Crystal  Space group  Functional  Average Bader charge of Fr [e]  Average Bader charge of Nb [e]  Average Bader charge of Br [e]  Average Bader charge of Cl [e]
tetragonal Br5 Cl1 Fr2 Nb1  I4mm  r2SCAN+rVV10  0.87  2.02  -0.62  -0.63